Computed values

## LiO6OsW (space group P4_2nm)
HSE06 results
E_g^HSE06: 1.86 eV